BeInAlTe4 (I-4) / DFT-HSE06 / calculated energy band gap: 1.75 eV
RbCa2Ta3O10 (P4/mmm) / DFT-r2SCAN / density: 6.27 g/cm^3 / E_hull (compound itself excluded from the hull): 38 meV atom⁻¹ / cohesive energy (E_coh): 6.72 eV/atom
CuAu-ordered Ga2SbAs (P-4m2) / r2SCAN+rVV10 / density: 5.49 g/cm^3 / E_hull (compound itself excluded from the hull): 35 meV atom⁻¹ / cohesive energy (E_coh): 3.27 eV/atom
Rh5Pt4 (I4/mmm) / DFT-r2SCAN (remark: the magnetic order is undecided) / total magnetic moment per atom: 0.44 μB/atom
Gd3Ga5O12 (Ia-3d), interstitial Cu / DFT-r2SCAN / ΔV on adding one Cu atom: 20.4 Å³ / net cell magnetic moment change ΔM for one added Cu atom: 0.93 μB
GdCrTeO6 (P-31c) / DFT-r2SCAN / maximum on-site magnetic moment: 6.88 μB / μ_0M_s: 0.00 T / FM stabilisation energy against the most favourable competing order: -5 meV per magnetic atom
Fe2P-type Pt2Ge / r2SCAN+rVV10 / incompressibility: 205 GPa
Ba8ScRh7F40(010) slab (P-1) / DFT-r2SCAN (remark: may be polar) / surface energy σ: 0.61 J/m^2
SnIrSe (Pbca) / optB86b-vdW / ΔHf: -0.37 eV/atom
SmMgAu(11-21) slab (P-62m) / the study of adsorption in HSE06 (starting from r2SCAN's structures) (remark: on one of two sides that nearly tie) / CO adsorption energy (HSE06): -1.23 eV / ΔE_ads(H) − ΔE_ads(CO) (HSE06): 0.28 eV
MoZn3 (Pm-3m) / DFT-PBEsol / incompressibility: 158 GPa
La2Pd7Al12 (P-6) / DFT-r2SCAN / total magnetic moment per atom: 0.00 μB/atom
Y18Cu6SnSi5S42(10-11) slab (R3) / DFT-r2SCAN / surface energy σ: 0.79 J/m^2
Ti4GeSi3(014) slab (P21/m) / DFT-r2SCAN / electron work function: 4.41 eV
CoNi(0001) slab (R-3m) / DFT-r2SCAN / surface energy σ: 2.21 J/m^2
B2 HfOs(100) slab / DFT-r2SCAN / surface energy σ: 3.02 J/m^2
BeGeSb2 (I-42d) / HSE06 with spin-orbit coupling / minimum direct gap minus fundamental gap from HSE06 with spin-orbit coupling: 0.40 eV / SOC-induced band gap narrowing (HSE06): 0.21 eV
MoRu2 (C2/m) / DFT-r2SCAN / ΔHf: -0.02 eV/atom
Tb2Ir2In (C2/c), (001) surface / DFT-r2SCAN / surface energy σ: 1.39 J/m^2
Ca2MgO3 (P-3m1), Mg-on-Ca antisite defect / the study of a defect in DD-RSH-CAM (with r2SCAN's lattice and size correction) / donor level below the CBM (DD-RSH-CAM): 6.18 eV / deepest defect level from the nearest band edge (DD-RSH-CAM): 1.40 eV
K3BiAs6Se12 (P-3) / DFT-r2SCAN / V/N: 30.1 A^3/atom
Ba6La2Ga4O15 (Cc) / DD-RSH-CAM with spin-orbit coupling / calculated smallest vertical gap relative to the band gap Eg, both from DD-RSH-CAM: 0.00 eV
La2Au5Sn3 (P-4m2) / DFT-r2SCAN / density: 11.29 g/cm^3 / E_hull (compound itself excluded from the hull): 24 meV atom⁻¹ / cohesive energy (E_coh): 4.12 eV/atom / total density of states (TDOS) at EF: 0.48 per eV per atom
Hf3InC (Pm-3m) / DFT-r2SCAN / density: 12.07 g/cm^3 / cohesive energy (E_coh): 6.36 eV/atom / total density of states (TDOS) at EF: 0.409 per eV per atom